First-principles data

r2SCAN-L gives the Ga_B defect (next to 3 As and 1 P) in trigonal In3B3P5As in P3m1, no. 156 (1 in 9) (remark: doubtful: it includes the strain energy of another functional's geometry) a substitution energy of -1.34 eV.
DFT-PBEsol gives the Re_In defect in cubic In2Ge2O7 (1 in 8) a substitution energy of 3.25 eV.
DFT-r2SCAN gives the Cr_Si defect in trigonal TiSi2 in P3212, no. 153 (1 in 18) a substitution energy of 2.17 eV.
DFT-r2SCAN predicts that the Li_Au defect in tetragonal AuRu2Y3 in P4/mmm, no. 123 (1 in 4) has a substitution energy of 1.55 eV.